First-principles data

According to PBE, Br1 Cl1 Ti1 in P4/nmm has a cell volume per atom of 22.6 Å³/atom.
At the revPBE level, Al1 Bi1 O3 in R3m (+1% biaxial strain in the (0001) plane) shows an electron effective mass m* of 0.32 m_e.
At the LDA level, ordered LiCl0.5I0.5 in Amm2 shows a theoretical energy band gap of 3.32 eV.
At the MACE-MPA-0 (machine-learned potential) level, As2 Ga1 In2 Sb1 in P-3m1 shows a Voigt–Reuss–Hill shear modulus of 20.73 GPa, a VRH-averaged elastic modulus E of 55.42 GPa, an elastic constant C11 of 81.90 GPa, an elastic constant C12 of 39.87 GPa, an elastic constant C13 of 46.68 GPa and an elastic constant C33 of 79.03 GPa.
At the revPBE level, Ag2 Mn1 Si1 in Fm-3m shows a net magnetic moment μ of 1.06 μB/atom.
At the RPBE level, Mn2 Ni1 Pt1 in Pmmm (remark: doubtful) shows a cell volume per atom of 12.4 Å³/atom.
At the r²SCAN level, C1 Ge4 Si4 Sn1 in R3m (at 1 GPa) shows a DOS near EF (about ±0.2 eV) of 0.098 states/eV per atom.
According to HSE06, a 2D form of Ba1 Sb2 Te4 (on the lattice of PbSb2Te4) has an E_vac − E_CBM of 4.12 eV.
According to r2SCAN+rVV10, Ge2 Te5 V2 in P-3m1 (P-3m1 order with 0% unlike pairs) (remark: doubtful) has a DOS near EF (about ±0.4 eV) of 0.649 states/eV per atom and a spin polarization P close to the Fermi level of 59.61 %.
At the PBEsol level, ordered Cd0.8Hg0.2Te in I-4 (+2% biaxial strain in the (001) plane, other dimensions held) shows a ⟨dNN⟩ of 2.848 Å, a minimum distance from Cd to its nearest neighbors of 2.847 Å and a longest Cd bond length in the first coordination shell of 2.848 Å.
At the PBE level, Ga1 N1 in Fm-3m (on the lattice of ScN) (remark: doubtful) shows a DOS near EF (about ±0.2 eV) of 0.093 states/eV per atom.
At the PBE level, Al1 N1 O4 in P3_221 shows an electron effective mass m* of 0.56 m_e.